Computed values

crystal  space group  functional  result
C$_6$H$_5$IN$_2$  P$\bar{1}$, No. 2  PET-MAD-S 1.6+D3(BJ) (machine-learned potential)  lowest optical phonon at the zone centre (negative if imaginary) 53.61 cm⁻¹
Ba$_2$BiFO$_3$  P4/nmm, No. 129  SevenNet-l3i5 (machine-learned potential)  lowest optical phonon at the zone centre (negative if imaginary) -79.46 cm⁻¹
CLu$_5$Se$_4$  I4/m, No. 87  PBEsol  lowest optical phonon at the zone centre (negative if imaginary) 68.06 cm⁻¹
Fe$_3$Ga$_2$Si$_4$  Cmcm, No. 63  PBEsol  lowest optical phonon at the zone centre (negative if imaginary) 107.6 cm⁻¹
rosiaite-type O$_6$Sb$_2$Sr  -  PBEsol  lowest optical phonon at the zone centre (negative if imaginary) 125.1 cm⁻¹; mean electronic relative permittivity 3.479; long-wavelength refractive index (mean over directions) 1.865; birefringence (extraordinary less ordinary index) -0.182
C$_2$N$_2$O$_6$S$_2$  C2/c, No. 15  HSE06+D3(BJ)  lowest optical phonon at the zone centre (negative if imaginary) 44.36 cm⁻¹
Ti2SiMoC4  C2/m  PBEsol  lowest optical phonon at the zone centre (negative if imaginary) 141.7 cm⁻¹
Al$_7$As$_3$Bi$_4$  R3m, No. 160  SevenNet-l3i5 (machine-learned potential)  lowest optical phonon at the zone centre (negative if imaginary) 20.22 cm⁻¹